DFT results

When ZnRhF7 (space group Imma) is calculated with r²SCAN, the enthalpy of formation is -1.91 eV per atom. We ran DD-r2SCANH with spin-orbit coupling on PbIn<sub>6</sub>HfB<sub>8</sub>O<sub>24</sub> (space group R-3) and found that its calculated band-gap energy is 5.01 eV. We ran r²SCAN on GaLiGe<sub>3</sub>P<sub>4</sub> (space group P2<sub>1</sub>/m) and found that its ρ<sub>calc</sub> is 3.60 g/cc, its energy relative to the most stable decomposition products is 64 meV per atom and its crystal binding energy relative to isolated atoms is 3.51 eV per atom. We ran r2SCAN+rVV10 on BaNd18Te21 (space group P-62m) (remark: 4f moments left out) and found that its net magnetic moment μ is 0.00 μ_B/atom. When a hexagonal Ni<sub>3</sub>N(20-21) slab (no spin) is calculated with r²SCAN, the WF is 4.67 eV. When GdCuHg$_{16}$Be$_{2}$Se$_{20}$ (space group P$\bar{4}$) is calculated with HSE06, the calculated band-gap energy is 0.42 eV. When NbCaBO (space group Cmcm) is calculated with r²SCAN, the mean atomic volume is 12.8 Å³/atom. We ran r²SCAN on strontium oxide (SrO<sub>2</sub>) (space group I4/mcm) and found that its calculated band-gap energy is 3.22 eV. We ran G0W0 with spin-orbit coupling on Ge<sub>5</sub>O<sub>25</sub>As<sub>6</sub> (space group R-3) and found that its calculated band-gap energy is 6.11 eV. We ran PBEsol on a (001)-oriented surface of Pd-Al compound Pd<sub>2</sub>Al<sub>5</sub> (space group I4/mmm) and found that its surface energy per unit area is 1.17 J/m2. We ran r²SCAN on the Lu-Ta-Re-Os compound LuTa<sub>4</sub>Re<sub>3</sub>Os<sub>2</sub> (space group P4/mmm) and found that its B<sub>0</sub> is 259 GPa. We ran r2SCAN+rVV10 on the (0001) surface of 1T-HfTe2 (space group P-3m1) and found that its WF is 4.89 eV. When a (0001)-oriented surface of thorium nickel boride (Th<sub>3</sub>Ni<sub>13</sub>B<sub>2</sub>) (space group P6/mmm) is calculated with r²SCAN (remark: on the ThNi2 side of (0001), with the saddle 0.03 eV below the gas), the NH<sub>3</sub> dissociation barrier starting from the gas-phase molecule at the r2SCAN level is 0.00 eV. We ran r2SCAN, harmonic on magnesium beryllium selenide (Mg<sub>31</sub>BeSe<sub>32</sub>) (space group P-43m) (element: Be) and found that its 1D u<sub>rms</sub>(Be) at 298 K (r2SCAN) is 0.118 angstrom. When calcium gadolinium lutetium oxide (CaGdLuO<sub>4</sub>) (space group Pnma) is calculated with HSE06, the calculated direct gap E<sub>g</sub>^dir is 4.53 eV and the calculated energy gap including spin-orbit interaction is 4.38 eV. We ran r2SCAN+rVV10 on Zn<sub>2</sub>HgSiS<sub>5</sub> (space group P1) and found that its calculated band-gap energy is 2.41 eV. When the Ni-Pt compound Ni<sub>3</sub>Pt<sub>2</sub> (space group R-3m) is calculated with r²SCAN, the largest atomic magnetic moment is 1.02 μB, the saturation magnetic polarisation J<sub>s</sub> is 0.00 T, the abs((N_↑ − N_↓)/(N_↑ + N_↓)) at E<sub>F</sub> is 0.00 % and the min(E<sub>non</sub>-FM) − E<sub>FM</sub> is -9 meV per magnetic atom. When a neutral vacant O site (VO) in CdPbTeO<sub>6</sub> (space group P-31c) (O-rich) is calculated with r²SCAN, the E<sub>f</sub> is 2.30 eV. When a (100)-oriented surface of lanthanum selenide (La<sub>2</sub>Se<sub>3</sub>) (space group Pnma) (slab: large) is calculated with the study of adsorption in HSE06 (starting from r2SCAN+rVV10's structures), the adsorption energy E<sub>ads</sub> of CO calculated with the HSE06 hybrid functional is -0.33 eV. When Rb<sub>8</sub>Cs<sub>6</sub>Si<sub>4</sub>Te<sub>3</sub>F<sub>24</sub> (space group R-3m) is calculated with HSE06, the calculated band-gap energy is 3.11 eV. When magnesium zinc chloride (MgZn<sub>2</sub>Cl<sub>6</sub>) (space group P-31m) is calculated with r2SCAN+rVV10, the shear modulus μ is 14 GPa and the elastic modulus (E) is 35 GPa. When a Hf<sub>3</sub>BiSi<sub>3</sub>BO<sub>16</sub>(100) slab (space group P-4m2) is calculated with r2SCAN+rVV10, the surface energy per unit area is 1.25 J/m2. We ran TDDFT on the F centre (PBE0, in an embedded cluster) on Rb2CaF4 (space group I4/mmm) and found that its mean F-center absorption energy (TDDFT) is 3.00 eV, its lowest F-center absorption energy (TDDFT) is 2.75 eV and its F-band splitting from TDDFT is 0.75 eV. When titanium tin oxide (TiSn<sub>6</sub>O<sub>8</sub>) (space group F-43m) is calculated with r²SCAN, the calculated band-gap energy is 2.07 eV. When IrO<sub>2</sub>H (space group R-3m) is calculated with r²SCAN, the mean atomic volume is 9.4 Å³/atom. When Ga<sub>3</sub>BeMg<sub>2</sub>LiTe<sub>8</sub> (space group P-4) is calculated with r²SCAN, the B<sub>0</sub> is 34 GPa. When a K<sub>5</sub>PS(10-10) slab (space group P6<sub>3</sub>/mmc) is calculated with the study of adsorption in HSE06+D4 (starting from r2SCAN+rVV10's structures) (remark: at this coverage), the H adsorption energy (HSE06+D4) is -0.34 eV. When tetragonal BiOCl is calculated with r²SCAN, the net magnetic moment μ is 0.00 μ_B/atom. When cesium thorium tin phosphide (CsThSnP<sub>3</sub>) (space group Cmcm) (elements: P and Sn) is calculated with r²SCAN, the formation energy E<sub>f</sub> of the most favorable P–Sn swap defect is 1.87 eV. We ran r²SCAN on the Li-Cu-Al compound LiCuAl (space group P3m1) and found that its B<sub>0</sub> is 81 GPa. We ran PBEsol on WCuRbCs<sub>2</sub>SeS<sub>4</sub> (space group P2<sub>1</sub>/m) and found that its ρ<sub>calc</sub> is 4.02 g/cc and its energy relative to the most stable decomposition products is 32 meV per atom. When SrTeSe<sub>2</sub> (space group P-42<sub>1</sub>m) is calculated with HSE06, the calculated band-gap energy is 1.75 eV.